Compound	Space group	Case	Method	Result
PdNiGe	P4/nmm	+1.5% uniaxial strain along [110], other dimensions held	PBEsol	lowest optical phonon at the zone centre (negative if imaginary) 94.71 cm⁻¹
Sr2CdP2	P3m1	-	PBEsol	mean electron effective mass 0.06 m_e